Calculated properties

According to r²SCAN on r²SCAN+rVV10 geometries, a Cl atom (bonded to Sn; accepting an H bond from O; one of 4 alike) of intact adsorbed SnCl4 on hydroxylated (0001) surface of α-Al₂O₃ with a bridging OH density of 15.3 nm⁻² (0.73 nm⁻² coverage) (remark: a bond of the surface opens) has a Bader atomic charge q(Cl) in the electronic ground state of -0.56 e, a final-state Bader charge of Cl, including the core-hole charge of 0.09 e, an increase in the adsorbate's Bader electron population with the core hole (an overestimate of the charge transfer) of 0.18 and a max–min spread in initial-state Cl 2p3/2 chemical shifts among like atoms of 0.15 eV.

According to LAK on r²SCAN geometries, a Ga atom (bonded to 4 O; 2.55 Å from the defect) at interstitial H (charge +1; as a hydroxyl; nearest metals Ga at 2.3 Å, Ga at 2.4 Å, Ga at 2.5 Å, In at 3.1 Å and In at 3.2 Å) in a-In-Ga-O (cation ratio In:Ga = 1:5) (remark: such values missed their lab check; a learned potential made the glass) has a ⁷¹Ga quadrupolar coupling constant C_Q of -13.8 MHz.

According to rev-vdW-DF2, the loss of one H atom from adsorbed CH₃CH(CH)NC(CH₃)NCH(CH₃)CH₃ to the Co(0001) surface, leaving CH₃CH(CH)NC(CH₃)NCH(CH₂)CH₃* and H* (remark: this method missed its lab check) has an intrinsic activation energy of the surface step, from the adsorbed reactant of 0.74 eV.

At the ωB97M-V//ωB97X-D3(BJ) level, the vapor-phase oxidative addition reaction between Ir(acac)(CO) and H₂O yielding IrH(acac)(OH)(CO) (acac: acetylacetonate) (remark: this method missed its lab check on transition metals' reaction enthalpies) shows an enthalpy of reaction at 298 K of -117.1 kJ mol⁻¹, a reaction Gibbs energy ΔrG at 100 °C and 1 bar of -60.8 kJ mol⁻¹, a reaction Gibbs energy ΔrG at 200 °C and 1 bar of -45.6 kJ mol⁻¹, a reaction Gibbs energy ΔrG at 300 °C and 1 bar of -30.6 kJ mol⁻¹ and a reaction Gibbs energy ΔrG at 400 °C and 1 bar of -15.7 kJ mol⁻¹.

At the r²SCAN+rVV10 level, a single Pd adatom on monolayer MoS2 shows a d_min(adatom–S) at the saddle point of the lowest-energy hopping path of 2.30 angstrom, an adatom height at the transition state of the easiest hop, relative to the clean surface's outermost atom of 1.61 angstrom, a q_Bader(TS), lowest-barrier hop of 0.22 e and an adatom spin moment magnitude (Hirshfeld) at the lowest-barrier hopping saddle point of 0.00 Bohr magnetons.

At the detailed balance with unit sticking on RPBE//rev-vdW-DF2 level, the MoO₂ adsorbate on the mixed molybdenum/nitrogen termination of beta-Mo₂N(001) (remark: the same calculation in rev-vdW-DF2 missed its lab check on binding energies) shows a log10 of the thermal desorption rate constant k_des in s⁻¹ at 200 °C of -33.3, a log10 of the thermal desorption rate constant k_des in s⁻¹ at 300 °C of -24.2 and a log10 of the thermal desorption rate constant k_des in s⁻¹ at 400 °C of -17.9.

According to r²SCAN+rVV10, W(CO)₆(ads) on surface-fluorinated monoclinic-phase HfO₂(1̄11) with 18.3 F per 100 Å² (not dissociated, surface concentration 0.76E14 cm-2) (remark: not checked against measurements; the surface is metastable, as it has a lower form; a bond of the surface opens) has an adsorption energy (negative if bound) of -0.72 eV.

According to r²SCAN-D4//ωB97X-D3(BJ), the RhH + Cl⁻ channel of DEA to gaseous RhHCl (remark: not checked against measurements) has a minimum energy thermochemically required for the reaction at 0 K of -0.27 eV.

At the ωB97X-D3(BJ) level, the gas-phase abstraction Ru(dmbd)(CO)3 + NH2 → Ru(CH3C(CH2)C(CH2)CH2)(CO)3 + NH3 (dmbd: 2,3-dimethylbutadiene) shows a Hirshfeld atomic charge of ruthenium in product 1 of 0.29 e, an interatomic distance R(N-H) of the newly created bond in the second product of 1.01 angstrom, a BO_Mayer(N–H) of the new bond in product 2 of 1.00 and a Hirshfeld partial charge q(N) in the second product of -0.33 e.

At the LDA level, zinc blende Al0.67Sc0.33N with B on 4.17% of the cation sites (stress-free, one quasi-random Al30Sc16B2N48 cell) (remark: not checked against measurements) shows a cell length a of 4.465 angstrom.

At the transition-state theory on r²SCAN+rVV10 level, the reaction N-H* + Hf(NMe2)4 → N-Hf(NMe2)3* + HNMe2 (Hf(NMe2)4 = tetrakis(dimethylamido)hafnium) at a full inhibitor layer of benzotriazole (bound by benzotriazole + NH2* → C6H4N3* + NH3; 3.4 per nm²) on amorphous Si₃N₄ with surface densities of 4.3 NH₂ and 4.3 NH per nm² (1.16 nm² periodic slab, gas held at 10 Pa) (remark: not checked against measurements; from a constrained structure, not a true saddle; its edge-sharing tetrahedra may be unusually reactive; one patch of a glass that a learned potential made; the final products' energy is unknown; the slab has a lower form; with estimated vibrations) shows a log₁₀ of the net reaction rate per surface site (s⁻¹) at 150 °C, side reactions ignored of -46.2, a log₁₀ of the net reaction rate per surface site (s⁻¹) at 250 °C, side reactions ignored of -38.6 and a log₁₀ of the net reaction rate per surface site (s⁻¹) at 350 °C, side reactions ignored of -33.5.

At the PBE0-D3(BJ)//ωB97X-D3(BJ) level, the gas-phase dissociation TiCp(OH)3 → TiCp(OH)2 + OH (remark: not checked against measurements) shows an energy required to break the bond at T = 0 K of 3.86 eV.